We ran optB88-vdW on rev-vdW-DF2 geometries on an ordered monolayer of the phosphonic acid C6H2F5O3P (R-PO(OH)2 → RPO3H* + ½ H2, R = pentafluorophenyl) on clean W(110) (4.04 molecules per nm², 2 per cell) (remark: not checked against measurements) and found that its SAM formation energy per molecule vs the unfunctionalized surface and gas-phase precursor (negative if exothermic) is -3.40 eV. We ran ωB97M-V/C-PCM//B3LYP-D4 on the aqueous cleavage of the Si-N bond of SiF3-NHBH2 (a cluster model of SiBN) by water (3 further explicit waters, in pure water, associative path) (remark: this method missed its lab check; the change with temperature is unreliable; ωB97M-V's Si-N barriers are far below those from measured etch rates) and found that its log10(k_Eyring/s⁻¹) per bond at 80 °C in pure water is 2.6 and its log10(k_Eyring/s⁻¹) per bond at 160 °C in pure water is 3.0. When (Zn, Ge)-codoped GaN in the rocksalt structure (8.33% and 8.33% of cation sites, respectively) (stress-free, one quasi-random Ga40Zn4Ge4N48 cell) is calculated with r2SCAN+rVV10, the effective coordination of Ga atoms is 5.9, the mean bond distance of Ga to its bonded neighbours is 2.104 angstrom, the effective coordination of Ge atoms is 6.0, the mean bond distance of Ge to its bonded neighbours is 2.033 angstrom, the effective coordination of Zn atoms is 6.0 and the mean bond distance of Zn to its bonded neighbours is 2.185 angstrom. When S diffusion along the coincidence interface of Mo(001) with TiN(001) (matched at 8:9 surface cells, rotated by 45°, TiN strained by -0.7% and -0.7%) is calculated with r2SCAN meta-GGA (remark: this method missed its lab check; an idealized interface), the migration energy of the S–vacancy pair on Mo sites along [010] is 2.07 eV, the migration energy of the S–vacancy pair on Mo sites along [-100] is 2.07 eV, the S interstitial/interstitialcy migration energy, [010] direction is 1.39 eV and the S interstitial/interstitialcy migration energy, [-100] direction is 1.39 eV.